Calculated properties

VNiIr6 (Fmmm, No. 69) was studied in r2SCAN meta-GGA, where its states at Fermi level with spin-orbit coupling equals 0.93 per eV per atom and its cohesive energy with spin-orbit coupling equals 6.14 eV/atom.
ordered Pd2Sn0.5Si0.5 (Pnma, No. 62) was studied in r2SCAN meta-GGA, where its states at Fermi level with spin-orbit coupling equals 0.20 per eV per atom.
Within r2SCAN meta-GGA, Sc2HfIr9 (P4/mmm) is found to have a states at Fermi level with spin-orbit coupling of 1.04 per eV per atom and a cohesive energy with spin-orbit coupling of 6.67 eV/atom.
U6CN5 (C2/m, No. 12) was studied in r2SCAN meta-GGA, where its states at Fermi level with spin-orbit coupling equals 0.85 per eV per atom.
Within r2SCAN meta-GGA, Ag4Au5 (I4/mmm, No. 139) is found to have a states at Fermi level with spin-orbit coupling of 0.25 per eV per atom.
Within r2SCAN meta-GGA, Sr3AuZn (Pmmn) is found to have a states at Fermi level with spin-orbit coupling of 0.77 per eV per atom.
Rb2U2VSe6 (C2/m, No. 12) was studied in r2SCAN+rVV10, where its states at Fermi level with spin-orbit coupling equals 0.21 per eV per atom.
Within r2SCAN meta-GGA, TiCo3Ir2Al2 (P-4m2, No. 115) is found to have a states at Fermi level with spin-orbit coupling of 0.29 per eV per atom and a cohesive energy with spin-orbit coupling of 5.43 eV/atom.
Within r2SCAN meta-GGA, Ba8PdPtAu2 (P2/m) is found to have a states at Fermi level with spin-orbit coupling of 0.57 per eV per atom.
Y2AuGe2 (P4/mbm, No. 127) was studied in r2SCAN meta-GGA, where its states at Fermi level with spin-orbit coupling equals 0.44 per eV per atom.
Within r2SCAN meta-GGA, ScHfCu2Ge2 (P3m1, No. 156) is found to have a states at Fermi level with spin-orbit coupling of 0.38 per eV per atom.
Ba3Ir2Zn7 (I4/mmm, No. 139) was studied in r2SCAN meta-GGA, where its states at Fermi level with spin-orbit coupling equals 0.37 per eV per atom.